Computed values

r²SCAN+rVV10 with HSE06 band edges run on P63/mmc Pt2B(0001) on Pnma SrTa2O6(100) (remark: this method failed a lab check: a barrier's change between two metals on one substrate) finished: electron Schottky barrier = 0.550 eV, hole Schottky barrier = 4.25 eV